DFT results

wurtzite GaN (space group P63mc), Mo on Ga's site, charge +2, spin 1/2, about Cs symmetry, nucleus: Ga with 4 N at 1.92 to 2.03 Å, 3.22 Å from the atom with the most spin, mean of 2 alike; PBEsol on HSE06 geometries (remark: the isotropic part lacks core polarization); Fermi contact term for ⁶⁹Ga 96.7 MHz; dipolar hyperfine coupling T(⁶⁹Ga) (A∥ = A_iso + 2T) 5.12 MHz
β-Ga2O3 (space group C2/m), In on Ga's site next to Mg on Ga's site, charge +1, spin 1, on the Ga site with 6 O at a mean 2.00 Å and the Ga site with 6 O at a mean 2.00 Å, about C1 symmetry, nucleus: Ga with 6 O at 1.93 to 2.10 Å, 4.93 Å from the atom with the most spin; r2SCAN on HSE06 geometries (remark: the isotropic part lacks core polarization; in a test radical the isotropic part was over 25% off the all-electron value); Fermi contact term for ⁶⁹Ga -21.3 MHz; dipolar hyperfine coupling T(⁶⁹Ga) (A∥ = A_iso + 2T) 0.29 MHz